Within DD-PBE0 on HSE06 geometries, S on P's site next to a vacancy of In in zinc-blende InP (space group F-43m) (charge 0, spin 1, about Cs symmetry, nucleus: P with 3 In at 2.55 to 2.56 Å, with the most spin, mean of 2 alike) (remark: the ground state is unsure; the isotropic part lacks core polarization) is found to have an isotropic ³¹P hyperfine coupling a of 102 MHz and an axial ³¹P hyperfine coupling b (A∥ = a + 2b) of 111 MHz.

Within CCSD(T)//ωB97X-D3(BJ), gaseous NbCl4(SMe) (name: tetrachloro(methanethiolato)niobium) (remark: not checked against measurements) is found to have a vertical ionization energy of 9.79 eV, an adiabatic ionization energy of 8.88 eV, a vertical electron affinity of 2.65 eV, an adiabatic electron affinity of 3.06 eV and an anion vertical detachment energy of 3.23 eV.

the gas-phase ligand exchange Ga(CH3)3 + Si(CH3)3(N(CH3)2) → Ga(N(CH3)2)(CH3)2 + Si(CH3)4 was studied in transition-state theory with Eckart tunneling on r2SCAN-D4//ωB97X-D3(BJ) (remark: not checked against measurements), where its log10 of the rate constant in cm³ molecule⁻¹ s⁻¹ (100 °C, high-pressure limit) equals -32.9, its log10 of the rate constant in cm³ molecule⁻¹ s⁻¹ (200 °C, high-pressure limit) equals -29.6, its log10 of the rate constant in cm³ molecule⁻¹ s⁻¹ (300 °C, high-pressure limit) equals -27.4 and its log10 of the rate constant in cm³ molecule⁻¹ s⁻¹ (400 °C, high-pressure limit) equals -25.8.

Within optB86b-vdW on r2SCAN geometries, Ge migration by the vacancy mechanism in Mo3Al (space group Pm-3n) (starting from Ge on Mo's site and a vacancy of Mo, whose lowest pair has Ge moved to Al's site) (remark: not checked against measurements; an upper bound; activation energies built on it missed their lab check) is found to have a migration barrier (in all three dimensions) of 3.06 eV and a top of the highest hop in which the guest moves (above the lowest guest-vacancy pair) of 1.92 eV.

An F atom (bonded to W, and to Ta of the surface; F-W 2.02 Å, F-surface Ta 2.33 Å) of intact adsorbed WF6 on TaN(100) (cubic, clean, distorted) (coverage 0.65 per nm²) was studied in r2SCAN ΔSCF on r2SCAN+rVV10 geometries (remark: not checked against measurements; the thin slab distorts; the surface is metastable, as it has a lower form; a lower magnetic state wasn't used; the slab is probably too thin, so it may be 0.4 eV off; a bond of the surface opens), where its core-level F 1s binding-energy shift (relative to F bonded to W in gaseous WF6, after adding the adsorbate-free surface's work function) equals -5.77 eV, its initial-state part of the F 1s shift (relative to F bonded to W in gaseous WF6, after adding the adsorbate-free surface's work function) equals -3.29 eV and its final-state (screening) part of the F 1s shift (relative to F bonded to W in gaseous WF6, after adding the adsorbate-free surface's work function) equals -2.48 eV.

The band of the Al-Cl stretch of Cl bonded to Al (one mode per cell) at the reacting site after the step MoCl4* → MoCl3* + Cl* (earlier: MoCl5 dissociates at its bond to Cl) on uncovered (111) face of aluminum (1.1 nm² cell) was studied in rev-vdW-DF2 (remark: such values missed their lab check in r2SCAN+rVV10; the product may have lower forms), where its harmonic wavenumber equals 497 cm-1.

The recoil ejection of H from the surface of H-terminated Si<sub>0.5</sub>Ge<sub>0.5</sub>(100)-(2×1) (one H per dimer atom) after addition of 4.9 HCl per nm² (kick along the outward normal to the H atom, which has 1 H-Ge bond to the surface and lies 1.98 Å below the highest atom, 1.22 nm² cell at 0 K) was studied in r2SCAN+rVV10 on r2SCAN geometries (remark: not checked against measurements), where its frozen-atom removal energy (to take neutral H far away with every atom frozen) equals 3.27 eV.

Within PBEsol on HSE06 geometries, Pt on Ga's site in wurtzite GaN (space group P63mc) (charge +1, spin 1, about Cs symmetry, nucleus: Ga with 4 N at 1.94 to 1.95 Å, 3.28 Å from the atom with the most spin, mean of 2 alike) (remark: the ground state is unsure) is found to have a quadrupole coupling eQVzz/h of ⁶⁹Ga of 5.79 MHz and a net spin on the atom (in its Voronoi cell) of 0.010 electrons.

An O atom (bonded to 3 Ga; 3.94 Å from the defect) at an O vacancy holding two H (charge +2; as one H on metal and a hydroxyl; the missing O was bonded to 1 In, 1 Ga and 1 Zn; nearest metals Ga at 2.1 Å, Zn at 2.2 Å, In at 2.7 Å, Ga at 2.8 Å and Zn at 3.1 Å) in non-crystalline In–Ga–Zn oxide with [In]:[Ga]:[Zn] = 1:4:1 was studied in DFT-r2SCAN (remark: such values missed their lab check; a learned potential made the glass), where its quadrupole coupling C_Q of ¹⁷O equals 6.17 MHz and its field-gradient asymmetry η equals 0.07.

antipolar orthorhombic (Pbca) Hf0.5Zr0.5O2 with Y on 12.5% of the cation sites and Mo on 6.25% of the cation sites (stress-free, one quasi-random Hf13Zr13Y4Mo2O64 cell) was studied in HSE06 on r2SCAN+rVV10 geometries (remark: not checked against measurements), where its energy relative to the polar Pca21 phase equals 5.7 meV per formula unit.

Within a mean-field microkinetic model on optB88-vdW//rev-vdW-DF2 (worse than guessing on published processes), rhodium thermal ALD on the Rh(100) surface by alternating Rh(CH<sub>2</sub>CHCH<sub>2</sub>)(CO)<sub>2</sub> and H<sub>2</sub>O pulses (doses: 10 Pa for 2 s then 100 Pa for 10 s, with 5 s purges) (remark: this model missed its lab check; the model has no sink for the precursor's carbon, so any that stays limits growth; saturation is unsure, as dense layers rebuild the surface; no growth of Rh, with solid C favoured; that may be false, as this functional puts deposition too far uphill) is found to have a net Rh growth per cycle (100 °C) of 0.00 atoms/nm².

Within RPBE//rev-vdW-DF2, the SiH<sub>3</sub>CH<sub>3</sub>* → SiH<sub>2</sub>CH<sub>3</sub>* + H* step on Si-terminated NbSi<sub>2</sub>(10-12) at a CH<sub>3</sub>O precoverage of 7.8 nm⁻² (1.53 nm² cell) (remark: the surface itself rearranges; the layer rearranges into a higher form than its reference, and a lower one may exist; the barrier may be far too high, as the top wasn't joined to the reactant; no saddle, as the path falls straight to the products) is found to have an energy of the proposed path's top relative to the gas-phase reactant of 2.28 eV.

Within PBEsol on rescaled r2SCAN geometries, the Cu-F complex (substitutional Cu and off-center substitutional F on two Ru sites) in hexagonal ruthenium metal (Ru) (space group P6<sub>3</sub>/mmc, #194) (96-site supercell, 2.19 Å apart, on lattice sites 2.71 Å apart, sharing 3 host neighbours, F beside 3 Ru) (remark: the same calculation in r2SCAN missed its lab check on indium's pairs in Cu and Ag; may include binding to the vacancy beside F) is found to have a binding energy (positive if they attract) of 0.349 eV.

Within DFT-HSE06, O vacancy in amorphous In–Nb–O with a cation ratio In:Nb of 5:1 (mean over sites, Fermi level at the conduction band minimum, against ½O2) (remark: a learned potential made the glass; not checked against measurements; single trapped electrons weren't searched, and may be lower in hybrids) is found to have a formation energy (charge +2) of 3.01 eV.

The point defect Sc<sub>C</sub> in 4H-carborundum (4H polytype, hexagonal (h) C site, charge +3, 2 unpaired electrons, Sc relaxed off the site, like an interstitial beside a vacancy, no free-carrier scattering, 1e20 defects/cm³, averaged over directions) was studied in HSE06 (partly with r2SCAN force constants) + T-matrix and Boltzmann transport (remark: the same calculation in r2SCAN missed its lab check on dopants that give free carriers; the defect's scattering is probably a little low; leaves out scattering by the defect's spin or reorientation; from a small supercell, whose images affect the defect strongly), where its lattice thermal conductivity at 300 K (with only the defect's force-constant change) equals 159 W/(m K).

an As dangling bond (backed by one Al, one Ga and one In) near the interface of Al2O3 on As-terminated In0.5Ga0.5As(001) (1.0 Å into the In0.5Ga0.5As from interface 2, the lower As-terminated (001) face of In0.5Ga0.5As against Al2O3, total charge -1, reaction: As-H → bare As + H in a nearby bond) was studied in DFT-r2SCAN (remark: one path at one site in one model; the bonds that change differ from those named; not checked against measurements), where its energy of the initial state relative to the neutral passivated site alone and an electron at the conduction edge of In0.5Ga0.5As equals 0.60 eV, its energy of the transition state relative to the neutral passivated site alone and an electron at the conduction edge of In0.5Ga0.5As equals 1.49 eV and its energy of the final state relative to the neutral passivated site alone and an electron at the conduction edge of In0.5Ga0.5As equals 0.66 eV.